DFT results

At the LAK level, D022 tantalum trialuminide (r2SCAN lattice parameters and atomic positions) shows a Fermi velocity averaged over the Fermi surface of 4.59 ×10⁵ m/s.